Computed values

As2Ga3Sb (space group Imm2, No. 44) / AM05 (remark: doubtful: it includes the strain energy of another functional's geometry) / formation enthalpy -0.26 eV/atom
V2N3 (space group P-3m1), Mn substituting for V, 1 in 14 / DFT-PBEsol (remark: doubtful) / lattice parameter a 2.765 Å / lattice parameter c 6.209 Å / ⟨dNN⟩ (dopant site, 6-fold coordination) 1.990 Å / relative change in mean atomic volume -0.842 %